First-principles data

CsMnInCl$_{6}$ in P312, (11$\bar{2}$0) slab, thickness t = 13.1 Å / HSE06 hybrid DFT / IP: 7.58 eV
TlHBr$_{2}$, (100) slab, thickness t ≈ 7 Å (ordered-cell indices), Cl substitution at the outermost Br sites / DFT (PBEsol) / IP: 6.18 eV
MgCdHgS$_{3}$, (010) slab, ~8 Å slab cut parallel to the {100} planes of the tetragonal parent structure / r2SCAN meta-GGA / IP: 6.07 eV
SrHN in Cmcm, (001) surface, 13.6 Å film / DFT (PBEsol) / IP: 2.65 eV